DFT results

reactant complex of the gas-phase oxidative addition Rh(acac) + HF → RhH(acac)F, triplet; acac: acetylacetonate | ωB97X-D3(BJ) | F-H distance (bond that the reaction breaks): 0.96 Å | F-H Mayer bond order (bond that the reaction breaks): 0.88 | Rh-F distance (bond that the reaction forms): 2.58 Å | Rh-F Mayer bond order (bond that the reaction forms): 0.15 | Rh-H distance (bond that the reaction forms): 2.46 Å | Rh-H Mayer bond order (bond that the reaction forms): 0.00